Calculated properties

When Ca2Ru2Rh3B4 (space group Fmmm) is calculated with r²SCAN, the hyperbolic bandwidth is 0.00 eV and the absorptive part ε$_{2}$ of the interband dielectric function averaged from 800 to 2500 nm is 27.
We ran r²SCAN on hexagonal Y$_{3}$Ag$_{3}$Zn$_{2}$ (space group P-62m) and found that its hyperbolic bandwidth is 0.00 eV and its absorptive part ε$_{2}$ of the interband dielectric function averaged from 800 to 2500 nm is 36.
When tetragonal Ca$_{2}$PtZn (space group P4/mmm) is calculated with r²SCAN, the hyperbolic bandwidth is 0.00 eV and the absorptive part ε$_{2}$ of the interband dielectric function averaged from 800 to 2500 nm is 20.
We ran r²SCAN on orthorhombic V$_{2}$WFe (space group Pmma) and found that its hyperbolic bandwidth is 0.00 eV and its absorptive part ε$_{2}$ of the interband dielectric function averaged from 800 to 2500 nm is 49.